Task: estimate the r2SCAN result for Sc4ZrGa5 [P4/mmm].
Answer: plasma frequency 4.19 eV, rms Fermi velocity 4.53 ×10⁵ m/s, resistivity times mean free path 15.3 ×10⁻¹⁶ Ω m², lowest plasma frequency 3.12 eV, highest plasma frequency 4.63 eV and resistivity times mean free path along best axis 12.4 ×10⁻¹⁶ Ω m²